Relaxed structures from a DFT study of interstitial O near the interface of SiO2 on the polar faces of GaN

They can include metastable forms and reference structures, such as a clean host or a free molecule. Learned potentials proposed many of the starting structures, and made any amorphous part.

A periodic cell (Ga79H6N75O74Si33, charge -1, net moment 1 μB), relaxed in HSE06:
267
Lattice="11.4786 0 0 -0.4415 11.4701 0 0.483 -0.349 25.1699" pbc="T T T"
N 8.468 7.227 0.45
N 2.316 8.852 0.44
N 9.433 4.155 0.604
N 5.403 8.018 0.645
N 4.609 11.119 0.609
N 6.235 4.881 0.675
N 3.243 5.736 0.703
N 0.133 6.479 0.699
N 10.723 9.58 0.809
N 7.735 10.414 0.789
N 1.907 0.464 0.858
N 10.33 1.2 0.883
N 7.203 1.952 0.896
N 1.036 3.471 0.85
N 4.136 2.727 0.98
Ga 8.029 5.389 1.107
Ga 10.273 7.746 1.204
Ga 7.177 8.61 1.218
Ga 4.09 9.351 1.241
Ga 11.135 4.736 1.346
Ga 1.898 7.06 1.264
Ga 1.044 10.091 1.327
Ga 6.767 0.142 1.395
Ga 3.739 0.891 1.372
Ga 8.991 2.443 1.421
Ga 2.787 4.001 1.444
Ga 5.024 6.212 1.368
Ga 0.576 1.71 1.502
Ga 9.463 10.903 1.479
Ga 5.899 3.226 1.554
N 8.103 5.389 3.024
N 7.174 8.627 3.12
N 1.907 7.049 3.244
N 10.255 7.777 3.217
N 4.115 9.31 3.234
N 6.756 0.144 3.347
N 3.691 0.898 3.343
N 11.165 4.726 3.302
N 5.009 6.267 3.303
N 1.03 10.068 3.283
N 0.59 1.682 3.419
N 8.966 2.429 3.372
N 2.78 3.985 3.374
N 9.43 10.852 3.401
N 5.89 3.24 3.459
Ga 8.449 7.222 3.582
Ga 9.378 4.246 3.915
Ga 3.246 5.78 3.947
Ga 0.126 6.524 3.897
Ga 2.37 8.816 3.935
Ga 10.741 9.542 3.944
Ga 7.64 10.32 3.943
Ga 1.921 0.383 3.966
Ga 10.292 1.173 4.024
Ga 7.191 1.927 4.012
Ga 4.113 2.699 4.012
Ga 1.011 3.482 3.997
Ga 6.407 5.096 4.045
Ga 5.501 8.032 3.965
Ga 4.553 11.074 3.968
O 7.431 6.821 5.006
N 1.886 0.393 5.918
N 0.977 3.473 5.93
N 9.341 4.274 5.879
N 3.228 5.759 5.894
N 0.151 6.528 5.871
N 5.368 8.075 5.948
N 2.333 8.835 5.901
N 10.763 9.584 5.896
N 7.627 10.292 5.906
N 4.536 11.091 5.935
N 10.27 1.164 5.971
N 7.168 1.896 5.951
N 4.048 2.676 5.96
N 6.234 4.903 6.002
Ga 8.923 2.473 6.528
Ga 11.116 4.748 6.522
Ga 1.927 7.034 6.508
Ga 9.395 10.808 6.546
Ga 6.758 0.108 6.564
Ga 3.64 0.89 6.558
Ga 0.579 1.679 6.561
Ga 5.825 3.165 6.59
Ga 2.74 3.995 6.555
Ga 7.996 5.531 6.583
Ga 4.988 6.258 6.585
Ga 10.418 7.841 6.624
Ga 7.155 8.53 6.612
Ga 4.085 9.32 6.599
Ga 1.02 10.103 6.575
N 8.641 7.348 6.667
N 1.933 7.039 8.441
N 6.756 0.135 8.528
N 3.632 0.896 8.515
N 0.593 1.665 8.522
N 8.913 2.449 8.462
N 5.819 3.197 8.54
N 2.705 4.006 8.501
N 11.123 4.717 8.473
N 9.419 10.804 8.501
N 7.995 5.457 8.619
N 4.978 6.265 8.561
N 10.339 7.822 8.596
N 7.137 8.59 8.62
N 4.099 9.319 8.579
N 1.012 10.102 8.555
Ga 10.253 1.169 9.009
Ga 0.18 6.501 9.036
Ga 7.157 1.94 9.135
Ga 4.029 2.719 9.074
Ga 9.353 4.215 9.142
Ga 8.498 7.277 9.116
Ga 4.54 11.13 9.13
Ga 1.9 0.398 9.224
Ga 0.958 3.459 9.175
Ga 3.212 5.765 9.188
Ga 5.432 8.02 9.239
Ga 2.314 8.794 9.151
Ga 10.752 9.572 9.241
Ga 7.657 10.342 9.194
Ga 6.246 4.964 9.259
N 10.224 1.179 10.892
N 0.229 6.502 10.9
N 3.97 2.753 10.96
N 7.117 1.95 11.089
N 9.355 4.193 11.085
N 3.216 5.758 11.117
N 2.355 8.796 11.102
N 7.735 10.376 11.144
N 4.525 11.148 11.119
N 0.889 3.423 11.202
N 8.502 7.267 11.165
N 1.919 0.402 11.287
N 6.199 4.947 11.283
N 5.46 8.044 11.266
N 10.785 9.499 11.271
Ga 4.112 9.337 11.475
Ga 11.095 4.828 11.623
Ga 10.333 7.599 11.622
Ga 6.787 0.159 11.711
Ga 3.733 1.041 11.73
Ga 0.427 1.574 11.684
Ga 8.913 2.41 11.668
Ga 5.709 3.115 11.723
Ga 9.528 10.911 11.691
Ga 2.7 3.992 11.791
Ga 8.014 5.451 11.757
Ga 1.889 6.994 11.803
Ga 7.266 8.61 11.877
Ga 1.085 10.033 11.925
Ga 4.902 6.259 11.977
O 10.639 6.003 13.079
O 10.951 0.335 13.19
O 4.864 2.05 13.215
H 2.685 3.924 13.323
H 1.69 6.943 13.32
O 8.941 1.994 13.435
O 6.636 -0.14 13.458
O 8.179 5.298 13.556
O 7.38 8.952 13.678
O 1.475 9.77 13.671
O 4.762 6.366 13.808
Si 9.595 5.564 14.244
Si 9.818 0.929 14.253
Si 7.064 10.367 14.397
O 8.492 11.122 14.745
Si 4.938 2.42 14.812
O 6.04 3.627 14.894
O 10.11 4.247 15.007
O 3.137 8.068 14.956
Si 2.377 9.491 14.954
O 3.547 10.625 14.969
Si 3.903 6.659 15.136
O 3.489 2.909 15.336
O 2.787 5.478 15.343
O 9.6 6.819 15.272
O 10.569 1.673 15.477
O 5.402 1.197 15.749
O 0.958 3.493 15.706
O 6.103 10.25 15.714
Si 2.471 4.011 15.938
Si 10.871 3.194 15.952
O 7.346 5.832 16.038
Si 4.734 11.076 15.977
Si 6.762 4.304 16.175
O 1.515 9.587 16.304
Si 8.501 6.931 16.433
O 4.763 6.762 16.551
O 7.89 3.292 16.72
O 8.172 8.506 16.667
O 10.479 9.862 16.846
O 5.616 4.428 17.318
O 10.334 3.324 17.494
O 2.619 4.09 17.523
Si 0.471 9.588 17.501
Si 9.004 9.643 17.483
O 4.232 10.797 17.488
O 8.093 10.965 17.683
Si 5.256 5.917 17.863
O 9.096 6.446 17.856
Si 8.803 3.192 18.06
O 0.515 8.158 18.282
O 0.877 10.787 18.526
O 6.586 6.417 18.691
O 8.545 1.809 18.834
Si 2.736 4.848 18.923
O 4.054 5.796 18.929
Si 4.862 -0.188 19.018
Si 7.991 0.305 18.993
O 9.371 9.201 19.001
O 8.344 4.352 19.104
Si 8.12 5.959 19.055
O 6.404 0.258 19.152
O 1.449 5.79 19.187
O 3.979 1.15 19.27
Si 0.983 7.29 19.571
O 2.884 3.641 19.965
O 4.003 10.041 19.996
Si 1.177 -0.15 20.055
O 2.26 8.034 20.216
O 1.638 1.383 20.276
Si 3.115 2.083 20.285
Si 9.423 10.107 20.349
O 8.134 11.069 20.333
O 8.591 6.629 20.434
O 10.676 11.112 20.474
O 11.223 7.13 20.62
Si 2.854 9.359 20.93
O 1.655 10.437 21.037
Si 9.765 7.366 21.269
O 9.485 8.95 21.454
O 3.945 2.166 21.66
O 5.332 0.023 22.34
O 3.236 8.911 22.444
Si 4.827 1.464 22.799
O 9.647 6.77 22.787
O 4.934 4.493 23.448
O 5.716 8.962 23.386
O 6.041 2.237 23.538
O 9.856 2.229 23.496
O 11.06 4.63 23.452
O 1.146 7.642 23.514
O 8.372 4.372 23.596
O 2.345 5.024 23.556
O 6.982 6.587 23.616
O 7.788 -0.225 23.749
O 1.157 1.176 23.735
O 4.265 6.911 23.777
Si 2.316 8.689 23.785
O 8.311 8.675 23.795
Ga 5.609 10.698 23.785
O 9.924 10.673 23.78
Ga 6.601 3.99 23.93
Ga 0.786 5.886 23.912
Si 8.527 7.093 23.902
O 1.69 10.197 23.875
O 3.716 1.042 23.963
Si 9.828 3.754 23.963
Ga 10.886 0.903 24.082
Si 3.793 5.376 24.077
Si 5.726 7.559 24.058
Si 8.455 10.213 24.203
Si 2.341 0.272 24.275
H 7.637 1.571 25.043
H 1.538 3.059 25
H 11.16 9.363 24.965
H 4.704 2.391 25.137

A periodic cell (Ga79H6N75O74Si33, charge -2), relaxed in HSE06:
267
Lattice="11.4786 0 0 -0.4415 11.4701 0 0.483 -0.349 25.1699" pbc="T T T"
N 2.307 8.856 0.447
N 8.461 7.232 0.472
N 9.404 4.172 0.633
N 5.409 8.031 0.648
N 4.602 11.121 0.616
N 6.248 4.893 0.692
N 3.193 5.729 0.658
N 0.108 6.486 0.714
N 10.712 9.572 0.837
N 7.729 10.416 0.795
N 1.899 0.466 0.868
N 10.32 1.203 0.9
N 7.194 1.953 0.905
N 1.015 3.47 0.853
N 4.127 2.73 0.984
Ga 8.032 5.431 1.215
Ga 4.975 6.208 1.321
Ga 1.874 7.061 1.272
Ga 10.236 7.74 1.288
Ga 7.199 8.599 1.284
Ga 4.09 9.346 1.259
Ga 1.032 10.09 1.346
Ga 6.763 0.142 1.408
Ga 3.733 0.893 1.386
Ga 8.979 2.45 1.439
Ga 2.77 4.003 1.439
Ga 11.119 4.742 1.365
Ga 0.566 1.712 1.517
Ga 9.454 10.902 1.497
Ga 5.892 3.234 1.559
N 8.145 5.422 3.125
N 4.861 6.227 3.194
N 1.863 7.059 3.248
N 7.218 8.674 3.161
N 4.107 9.309 3.241
N 11.169 4.721 3.319
N 10.222 7.775 3.263
N 1.023 10.071 3.298
N 6.743 0.163 3.357
N 3.686 0.896 3.354
N 0.586 1.678 3.432
N 8.962 2.423 3.388
N 2.754 3.962 3.369
N 9.437 10.864 3.416
N 5.877 3.237 3.462
Ga 9.384 4.238 3.934
Ga 3.188 5.771 3.922
Ga 0.092 6.536 3.913
Ga 2.368 8.814 3.94
Ga 7.639 10.346 3.948
Ga 1.917 0.378 3.974
Ga 10.291 1.172 4.034
Ga 7.182 1.938 4.022
Ga 4.105 2.701 4.013
Ga 1.003 3.475 4.004
Ga 6.337 5.114 4.013
Ga 8.398 7.24 3.962
Ga 5.503 7.966 3.962
Ga 10.729 9.527 3.955
Ga 4.551 11.064 3.976
O 6.754 6.791 4.731
N 1.888 0.393 5.931
N 0.997 3.469 5.941
N 9.37 4.247 5.901
N 3.247 5.766 5.883
N 0.168 6.524 5.893
N 2.325 8.846 5.912
N 10.759 9.579 5.915
N 7.633 10.302 5.916
N 4.528 11.115 5.949
N 10.281 1.163 5.985
N 7.178 1.88 5.964
N 4.06 2.684 5.968
N 8.66 7.309 6.036
N 5.319 8.147 6.038
N 6.277 4.861 6.054
Ga 8.93 2.464 6.53
Ga 2.762 4.011 6.547
Ga 11.138 4.746 6.518
Ga 8.026 5.54 6.549
Ga 5.038 6.279 6.533
Ga 1.941 7.038 6.501
Ga 7.183 8.485 6.522
Ga 9.399 10.808 6.539
Ga 6.76 0.095 6.562
Ga 3.638 0.905 6.558
Ga 0.587 1.681 6.562
Ga 5.845 3.145 6.609
Ga 10.353 7.811 6.593
Ga 4.057 9.362 6.634
Ga 1.007 10.097 6.572
N 1.942 7.043 8.444
N 6.767 0.124 8.537
N 3.637 0.904 8.524
N 0.604 1.668 8.532
N 8.922 2.451 8.471
N 2.722 4.013 8.502
N 11.141 4.718 8.478
N 4.994 6.264 8.548
N 7.204 8.55 8.547
N 9.431 10.809 8.504
N 5.837 3.185 8.567
N 8.039 5.503 8.569
N 10.306 7.807 8.56
N 4.103 9.336 8.629
N 1.015 10.098 8.563
Ga 10.263 1.17 9.007
Ga 0.181 6.511 9.013
Ga 7.174 1.927 9.14
Ga 4.039 2.726 9.076
Ga 9.369 4.223 9.118
Ga 4.548 11.148 9.137
Ga 1.907 0.394 9.219
Ga 0.978 3.465 9.164
Ga 6.272 4.975 9.212
Ga 3.232 5.774 9.173
Ga 8.52 7.279 9.171
Ga 5.466 8.02 9.175
Ga 2.316 8.793 9.157
Ga 10.752 9.558 9.215
Ga 7.671 10.321 9.161
N 10.237 1.18 10.896
N 0.233 6.509 10.887
N 3.978 2.756 10.966
N 7.134 1.945 11.097
N 9.36 4.197 11.07
N 3.229 5.762 11.11
N 2.361 8.794 11.112
N 7.741 10.365 11.125
N 4.535 11.155 11.128
N 0.902 3.429 11.199
N 8.515 7.266 11.186
N 5.488 8.046 11.231
N 1.93 0.401 11.296
N 6.22 4.95 11.26
N 10.794 9.493 11.26
Ga 4.129 9.332 11.424
Ga 11.104 4.832 11.6
Ga 10.351 7.605 11.625
Ga 6.8 0.152 11.703
Ga 3.744 1.042 11.735
Ga 0.446 1.582 11.659
Ga 8.927 2.411 11.665
Ga 5.724 3.118 11.7
Ga 9.536 10.905 11.676
Ga 2.712 4 11.789
Ga 8.024 5.444 11.758
Ga 1.899 6.992 11.795
Ga 4.921 6.265 11.946
Ga 7.271 8.614 11.877
Ga 1.093 10.032 11.927
O 10.655 5.991 13.077
O 10.937 0.296 13.194
O 4.873 2.05 13.217
H 2.69 3.933 13.322
H 1.69 6.927 13.311
O 8.961 1.998 13.437
O 6.655 -0.133 13.455
O 8.193 5.285 13.558
O 7.392 8.958 13.678
O 1.464 9.762 13.68
O 4.78 6.371 13.788
Si 9.611 5.555 14.24
Si 9.824 0.918 14.251
Si 7.068 10.371 14.4
Si 4.948 2.416 14.809
O 8.485 11.132 14.775
O 6.052 3.621 14.899
O 3.157 8.069 14.947
O 10.12 4.245 15.017
Si 2.377 9.482 14.953
O 3.536 10.629 14.982
Si 3.924 6.659 15.118
O 3.502 2.908 15.342
O 2.806 5.478 15.33
O 9.611 6.814 15.267
O 10.59 1.665 15.469
O 0.971 3.494 15.704
O 6.096 10.242 15.709
O 5.406 1.193 15.752
Si 10.885 3.185 15.949
Si 2.484 4.016 15.931
O 7.362 5.824 16.039
Si 4.732 11.073 15.982
Si 6.776 4.297 16.177
O 1.52 9.554 16.309
Si 8.515 6.924 16.431
O 4.782 6.754 16.538
O 7.903 3.284 16.722
O 8.181 8.499 16.666
O 10.486 9.855 16.853
O 5.631 4.423 17.321
O 10.348 3.309 17.493
O 2.625 4.107 17.516
Si 0.478 9.578 17.508
Si 9.008 9.638 17.486
O 4.24 10.791 17.496
O 8.096 10.959 17.686
Si 5.271 5.916 17.856
O 9.112 6.442 17.854
Si 8.817 3.184 18.062
O 0.514 8.154 18.301
O 0.891 10.786 18.52
O 6.603 6.415 18.685
O 8.554 1.803 18.836
Si 2.749 4.853 18.922
O 4.067 5.802 18.921
Si 4.869 -0.194 19.028
Si 7.998 0.298 18.999
O 9.368 9.193 19.004
O 8.361 4.35 19.1
Si 8.137 5.958 19.057
O 6.412 0.254 19.157
O 1.462 5.792 19.195
O 3.988 1.147 19.271
Si 0.989 7.288 19.591
Si 1.185 -0.149 20.049
O 2.902 3.639 19.952
O 4.01 10.037 20.006
O 2.267 8.037 20.224
O 1.644 1.386 20.264
Si 3.125 2.082 20.288
O 8.142 11.062 20.337
O 8.605 6.627 20.435
Si 9.431 10.1 20.352
O 10.682 11.11 20.455
O 11.23 7.116 20.636
Si 2.858 9.36 20.948
O 1.66 10.441 21.033
Si 9.772 7.357 21.292
O 9.504 8.945 21.455
O 3.95 2.166 21.66
O 5.323 0.027 22.358
O 3.229 8.913 22.458
Si 4.823 1.47 22.816
O 9.643 6.767 22.803
O 4.927 4.498 23.449
O 5.722 8.967 23.372
O 6.034 2.249 23.547
O 9.846 2.239 23.529
O 11.05 4.631 23.481
O 2.328 5.069 23.484
O 1.13 7.657 23.522
O 8.363 4.372 23.574
O 6.984 6.594 23.623
O 7.784 -0.228 23.748
O 1.144 1.178 23.74
O 4.275 6.92 23.774
Si 2.305 8.696 23.805
O 8.324 8.678 23.792
Ga 5.606 10.697 23.803
O 9.916 10.683 23.782
Ga 0.769 5.899 23.936
Si 8.527 7.096 23.931
O 1.688 10.208 23.874
O 3.699 1.06 23.966
Si 9.806 3.767 23.994
Ga 6.601 4.009 23.951
Si 3.771 5.388 24.047
Ga 10.874 0.909 24.109
Si 5.733 7.573 24.067
Si 8.451 10.213 24.216
Si 2.33 0.28 24.288
H 1.504 3.053 25.003
H 11.147 9.33 24.991
H 7.635 1.575 25.053
H 4.698 2.391 25.141

A periodic cell (Ga79H6N75O74Si33, charge -2), relaxed in HSE06:
267
Lattice="11.4786 0 0 -0.4415 11.4701 0 0.483 -0.349 25.1699" pbc="T T T"
N 8.469 7.258 0.435
N 2.313 8.877 0.441
N 9.436 4.181 0.592
N 5.404 8.05 0.622
N 4.617 11.142 0.597
N 6.24 4.914 0.661
N 3.234 5.762 0.686
N 0.126 6.504 0.701
N 1.04 3.5 0.847
N 10.727 9.604 0.811
N 7.745 10.458 0.752
N 1.913 0.489 0.864
N 10.338 1.227 0.873
N 7.206 1.985 0.88
N 4.144 2.757 0.976
Ga 8.036 5.421 1.105
Ga 10.265 7.772 1.216
Ga 7.18 8.655 1.187
Ga 11.136 4.762 1.35
Ga 5.017 6.243 1.349
Ga 1.893 7.085 1.266
Ga 4.1 9.374 1.252
Ga 1.046 10.117 1.341
Ga 6.774 0.174 1.382
Ga 3.752 0.919 1.37
Ga 8.994 2.47 1.413
Ga 2.792 4.03 1.444
Ga 0.581 1.74 1.501
Ga 9.466 10.931 1.47
Ga 5.909 3.264 1.554
N 8.136 5.42 3.014
N 7.193 8.708 3.064
N 1.897 7.082 3.241
N 10.242 7.806 3.229
N 4.133 9.33 3.233
N 6.762 0.191 3.33
N 3.706 0.93 3.338
N 11.178 4.757 3.303
N 4.977 6.288 3.262
N 1.035 10.095 3.292
N 0.601 1.716 3.414
N 8.976 2.457 3.359
N 2.786 4.013 3.371
N 9.445 10.889 3.39
N 5.906 3.286 3.453
Ga 8.422 7.267 3.589
Ga 9.39 4.273 3.909
Ga 3.243 5.816 3.939
Ga 0.121 6.561 3.907
Ga 2.393 8.842 3.935
Ga 7.648 10.368 3.922
Ga 1.935 0.416 3.958
Ga 10.303 1.206 4.016
Ga 7.198 1.969 4.008
Ga 4.135 2.736 4.004
Ga 1.022 3.513 3.999
Ga 6.415 5.177 4.042
Ga 5.58 8.004 3.993
Ga 10.741 9.568 3.954
Ga 4.568 11.092 3.96
O 7.175 6.907 4.837
N 1.901 0.432 5.908
N 7.186 1.925 5.947
N 4.074 2.715 5.949
N 0.991 3.51 5.934
N 9.354 4.298 5.869
N 3.237 5.803 5.889
N 0.153 6.571 5.877
N 2.336 8.865 5.9
N 10.757 9.605 5.908
N 7.633 10.318 5.881
N 4.546 11.128 5.929
N 10.283 1.199 5.959
N 6.252 4.938 6.007
N 5.339 8.122 5.975
Ga 3.661 0.932 6.542
Ga 8.938 2.504 6.53
Ga 2.768 4.036 6.534
Ga 11.122 4.795 6.517
Ga 1.928 7.068 6.52
Ga 1.028 10.134 6.549
Ga 9.39 10.846 6.53
Ga 6.773 0.134 6.56
Ga 0.588 1.71 6.552
Ga 5.854 3.201 6.596
Ga 8.007 5.567 6.575
Ga 5.003 6.299 6.591
Ga 7.172 8.521 6.552
Ga 4.082 9.365 6.612
Ga 10.389 7.856 6.661
N 8.633 7.339 6.768
N 6.776 0.184 8.523
N 3.67 0.949 8.497
N 0.615 1.704 8.522
N 8.943 2.478 8.466
N 5.854 3.234 8.547
N 2.754 4.055 8.473
N 11.144 4.775 8.465
N 1.951 7.07 8.464
N 1.06 10.163 8.518
N 9.421 10.869 8.483
N 8.014 5.446 8.621
N 5.008 6.302 8.572
N 7.122 8.659 8.594
N 4.103 9.364 8.592
N 10.433 7.892 8.674
Ga 8.52 7.321 8.833
Ga 10.269 1.21 9.031
Ga 4.067 2.766 9.065
Ga 1.004 3.527 9.104
Ga 0.217 6.528 9.101
Ga 4.565 11.173 9.125
Ga 1.953 0.439 9.183
Ga 7.187 1.977 9.152
Ga 9.383 4.243 9.153
Ga 3.247 5.809 9.192
Ga 5.452 8.065 9.239
Ga 2.325 8.835 9.155
Ga 10.794 9.688 9.178
Ga 7.664 10.377 9.193
Ga 6.28 5.004 9.276
N 10.285 1.229 10.943
N 4.021 2.805 10.95
N 0.178 6.542 11.009
N 7.159 1.98 11.115
N 0.973 3.503 11.081
N 9.4 4.206 11.079
N 3.223 5.817 11.119
N 2.35 8.839 11.104
N 7.744 10.419 11.14
N 4.543 11.19 11.104
N 8.491 7.319 11.151
N 10.816 9.633 11.159
N 1.969 0.449 11.28
N 6.244 4.997 11.312
Ga 10.283 7.803 11.283
N 5.461 8.085 11.272
Ga 0.544 1.699 11.458
Ga 4.115 9.381 11.463
Ga 6.802 0.186 11.729
Ga 3.782 1.095 11.736
Ga 8.953 2.447 11.733
Ga 5.755 3.162 11.722
Ga 11.137 4.805 11.678
Ga 8.091 5.506 11.748
Ga 9.522 10.949 11.723
Ga 2.741 4.045 11.768
Ga 1.882 7.041 11.845
Ga 7.275 8.645 11.873
Ga 1.079 10.084 11.916
Ga 4.917 6.3 11.983
O 4.859 2.046 13.205
O 10.748 0.015 13.32
H 2.679 3.922 13.293
O 11.099 5.263 13.423
H 1.751 6.974 13.36
O 6.561 -0.167 13.46
O 8.959 1.933 13.477
O 8.41 5.238 13.507
O 7.352 8.97 13.682
O 1.415 9.701 13.652
O 4.735 6.335 13.818
Si 9.744 0.808 14.328
Si 9.784 5.31 14.324
Si 6.964 10.347 14.434
Si 4.911 2.391 14.808
O 6.065 3.547 14.911
Si 2.313 9.444 14.94
O 8.293 11.157 14.944
O 3.134 8.052 14.992
O 3.432 10.627 14.957
Si 3.877 6.624 15.148
O 3.452 2.901 15.291
O 9.734 6.669 15.254
O 9.878 4.081 15.362
O 2.741 5.455 15.362
O 10.598 1.531 15.508
O 5.954 10.162 15.709
O 5.325 1.155 15.752
O 0.898 3.445 15.792
Si 2.424 3.976 15.935
O 7.419 5.701 16.018
Si 4.623 11.04 15.975
Si 10.835 3.026 16.085
Si 6.797 4.195 16.204
O 1.446 9.52 16.287
Si 8.598 6.792 16.384
O 4.759 6.7 16.553
O 8.222 8.369 16.613
O 7.835 3.131 16.828
O 10.433 9.844 16.873
O 5.621 4.366 17.311
O 2.661 4.022 17.514
Si 8.955 9.543 17.469
Si 0.431 9.563 17.502
O 4.112 10.771 17.486
O 10.327 3.047 17.649
O 7.998 10.828 17.715
O 9.136 6.329 17.845
Si 5.267 5.852 17.855
Si 8.77 3.038 18.152
O 0.487 8.149 18.315
O 0.87 10.775 18.503
O 6.611 6.34 18.672
O 8.457 1.677 18.946
Si 2.737 4.799 18.903
O 4.071 5.725 18.936
Si 4.77 -0.229 19.014
Si 7.908 0.168 19.03
Si 8.142 5.87 19.041
O 9.318 9.085 18.988
O 8.35 4.261 19.144
O 1.451 5.758 19.11
O 6.322 0.149 19.164
O 3.93 1.135 19.273
Si 0.973 7.233 19.56
Si 1.114 -0.198 20.037
O 2.808 3.605 19.968
O 3.896 10.018 20
O 2.248 7.948 20.24
O 1.604 1.319 20.315
Si 3.065 2.053 20.298
Si 9.383 10.014 20.319
O 8.6 6.561 20.419
O 8.044 10.903 20.359
O 10.59 11.085 20.379
O 11.229 7.016 20.617
Si 2.776 9.309 20.938
O 1.524 10.329 21.026
Si 9.775 7.291 21.255
O 9.545 8.883 21.435
O 3.913 2.162 21.66
O 5.321 0.036 22.332
O 3.201 8.912 22.451
Si 4.82 1.478 22.793
O 9.638 6.743 22.786
O 4.925 4.508 23.444
O 11.068 4.641 23.443
O 5.718 8.982 23.354
O 9.864 2.248 23.484
O 6.038 2.259 23.514
O 2.338 5.064 23.534
O 1.113 7.675 23.534
O 8.369 4.374 23.58
O 6.985 6.614 23.602
O 7.79 -0.205 23.708
O 1.169 1.208 23.736
O 9.934 10.705 23.745
O 4.27 6.93 23.76
Si 2.293 8.713 23.803
O 8.332 8.703 23.762
Ga 5.613 10.715 23.773
Ga 6.598 4.011 23.924
Ga 0.775 5.91 23.917
Si 8.529 7.119 23.892
O 1.683 10.228 23.877
O 3.724 1.06 23.971
Si 9.828 3.773 23.955
Si 5.726 7.585 24.041
Ga 10.897 0.928 24.077
Si 3.787 5.401 24.066
Si 8.466 10.245 24.17
Si 2.345 0.298 24.285
H 7.641 1.609 25.028
H 1.539 3.089 24.997
H 11.172 9.376 24.966
H 4.711 2.423 25.133
